First-principles data

compound	space group	case	functional	remark	result
TiO$_{2}$ (titania)	P4$_{2}$/mnm, #136	rutile type, tensile loading in the [001] direction, transverse and shear stresses relaxed	r²SCAN	past the first instability in r2SCAN	transverse strain (perpendicular to the load and to [100], at 15% tensile strain) -4.6 %; transverse strain (perpendicular to the load and to [100], at 17.5% tensile strain) -5.1 %; transverse strain (perpendicular to the load and to [100], at 20% tensile strain) -5.6 %; transverse strain (perpendicular to the load and to [100], at 22.5% tensile strain) -6.1 %; transverse strain (perpendicular to the load and to [100], at 25% tensile strain) -6.5 %; transverse strain (perpendicular to the load and to [100], at 27.5% tensile strain) -6.9 %
TiN (titanium mononitride)	Fm-3m, #225	ordered alloy with B substituting for 1 of 8 N atoms, neutral Ti8N7B cell of symmetry Fm-3m, in tension along [100], other stresses relaxed	r²SCAN	-	transverse strain (along [010], at 1% tensile strain) -0.2 %; transverse strain (along [010], at 2.5% tensile strain) -0.4 %; transverse strain (along [010], at 5% tensile strain) -0.8 %; transverse strain (along [010], at 7.5% tensile strain) -1.2 %; transverse strain (along [010], at 10% tensile strain) -1.5 %; transverse strain (along [010], at 12.5% tensile strain) -1.8 %
CoFe (equiatomic cobalt-iron)	Pm-3m, #221	tensile axis ∥ [111], all other σ$_{ij}$ = 0	GGA-PBEsol	past the first instability in PBEsol	transverse strain (perpendicular to the load and to [1-10], at 20% tensile strain) -4.2 %; transverse strain (perpendicular to the load and to [1-10], at 22.5% tensile strain) -4.6 %; transverse strain (perpendicular to the load and to [1-10], at 25% tensile strain) -5.1 %; transverse strain (perpendicular to the load and to [1-10], at 27.5% tensile strain) -5.6 %; transverse strain (perpendicular to the load and to [1-10], at 30% tensile strain) -6.1 %; transverse strain (perpendicular to the load and to [1-10], at 32.5% tensile strain) -6.6 %
NbC (niobium(IV) carbide)	Fm-3m, #225	tensile axis ∥ [100], all other σ$_{ij}$ = 0	r²SCAN	-	transverse strain (along [010], at 1% tensile strain) -0.2 %; transverse strain (along [010], at 2.5% tensile strain) -0.4 %; transverse strain (along [010], at 5% tensile strain) -0.7 %
NiSi$_{2}$ (nickel disilicide)	Fm-3m, #225	fluorite lattice, pulled along [110], free to deform laterally and in shear	r²SCAN	-	transverse strain (along [001], at 15% tensile strain) -6.1 %
SiO$_{2}$ (silicon dioxide)	P4$_{2}$/mnm, #136	rutile type, tensile loading in the [001] direction, transverse and shear stresses relaxed	r²SCAN	-	transverse strain (along [100], at 1% tensile strain) -0.3 %; transverse strain (along [100], at 2.5% tensile strain) -0.7 %; transverse strain (along [100], at 5% tensile strain) -1.4 %; transverse strain (along [100], at 7.5% tensile strain) -2.0 %; transverse strain (along [100], at 10% tensile strain) -2.6 %; transverse strain (along [100], at 12.5% tensile strain) -3.1 %
TaC (tantalum monocarbide)	Fm-3m, #225	tensile axis ∥ [111], all other σ$_{ij}$ = 0	r²SCAN	-	transverse strain (perpendicular to the load and to [1-10], at 1% tensile strain) -0.3 %; transverse strain (perpendicular to the load and to [1-10], at 2.5% tensile strain) -0.6 %; transverse strain (perpendicular to the load and to [1-10], at 5% tensile strain) -1.2 %; transverse strain (perpendicular to the load and to [1-10], at 7.5% tensile strain) -1.7 %; transverse strain (perpendicular to the load and to [1-10], at 10% tensile strain) -2.2 %
HfB2	P6/mmm	AlB2-type structure, in tension along [0001], other stresses relaxed	r²SCAN	-	transverse strain (perpendicular to the load and to [2-1-10], at 1% tensile strain) -0.2 %; transverse strain (perpendicular to the load and to [2-1-10], at 2.5% tensile strain) -0.4 %; transverse strain (perpendicular to the load and to [2-1-10], at 5% tensile strain) -0.8 %; transverse strain (perpendicular to the load and to [2-1-10], at 7.5% tensile strain) -1.1 %; transverse strain (perpendicular to the load and to [2-1-10], at 10% tensile strain) -1.5 %; transverse strain (perpendicular to the load and to [2-1-10], at 12.5% tensile strain) -1.7 %
BP	F-43m	in tension along [100], other stresses relaxed	r²SCAN	past the first instability in r2SCAN	transverse strain (along [010], at 30% tensile strain) -0.4 %; transverse strain (along [010], at 32.5% tensile strain) -0.3 %; transverse strain (along [010], at 35% tensile strain) -0.5 %; transverse strain (along [010], at 37.5% tensile strain) -0.4 %; transverse strain (along [010], at 40% tensile strain) -0.9 %
Mo$_{3}$Al	Pm-3n, #223	Cr$_{3}$Si structure, under uniaxial tensile stress along [100]	r²SCAN	past the first instability in r2SCAN	transverse strain (perpendicular to the load and to [010], at 20% tensile strain) -3.2 %; transverse strain (perpendicular to the load and to [010], at 22.5% tensile strain) -3.6 %; transverse strain (perpendicular to the load and to [010], at 25% tensile strain) -3.9 %; transverse strain (perpendicular to the load and to [010], at 27.5% tensile strain) -4.1 %; transverse strain (perpendicular to the load and to [010], at 30% tensile strain) -4.4 %; transverse strain (perpendicular to the load and to [010], at 32.5% tensile strain) -4.7 %
HfSi$_{2}$ (hafnium disilicide)	Cmcm, #63	C49 structure with c < a < b, stretched along [001], all other stresses fully relaxed	r²SCAN	-	transverse strain (along [100], at 1% tensile strain) -0.3 %; transverse strain (along [100], at 2.5% tensile strain) -0.7 %; transverse strain (along [100], at 5% tensile strain) -1.2 %; transverse strain (along [100], at 7.5% tensile strain) -1.7 %; transverse strain (along [100], at 10% tensile strain) -2.2 %
Cu (copper)	Fm-3m, #225	ordered alloy with As substituting for 1 of 16 Cu atoms, neutral Cu$_{15}$As cell with Im-3m symmetry, [110] tension, lateral contraction and shears free to relax	r²SCAN	-	transverse strain (perpendicular to the load and to [001], at 10% tensile strain) 2.4 %
TiAl (titanium monoaluminide)	P4/mmm, #123	L1_0 structure under [100] compression, free to relax in all other stress components	r²SCAN	run without spin, though a magnetic state lies lower at the highest stress	transverse strain (perpendicular to the load and to [010], at 12% compressive strain) 5.7 %; transverse strain (perpendicular to the load and to [010], at 14% compressive strain) 7.2 %; transverse strain (perpendicular to the load and to [010], at 16% compressive strain) 8.7 %
ZrAl$_{3}$ (zirconium trialuminide)	I4/mmm, #139	D0₂₃ structure, uniaxial tension along [110], all other stresses relaxed	r²SCAN	-	transverse strain (along [001], at 15% tensile strain) -3.6 %; transverse strain (along [001], at 17.5% tensile strain) -4.4 %; transverse strain (along [001], at 20% tensile strain) -5.6 %
CdSe (cadmium(II) selenide)	P6$_{3}$mc, #186	wurtzite, uniaxial tension along [2-1-10], all other stress components relaxed	r²SCAN	-	transverse strain (along [0001], at 1% tensile strain) -0.2 %; transverse strain (along [0001], at 2.5% tensile strain) -0.6 %; transverse strain (along [0001], at 5% tensile strain) -1.3 %; transverse strain (along [0001], at 7.5% tensile strain) -1.9 %; transverse strain (along [0001], at 10% tensile strain) -2.7 %; transverse strain (along [0001], at 12.5% tensile strain) -3.6 %